Simulation summary

With r2SCAN, we obtain for ZrTi2Ir2RhIn3 [Amm2] a Ti–neighbour distance averaged over the 13 closest atoms of 2.976 Å.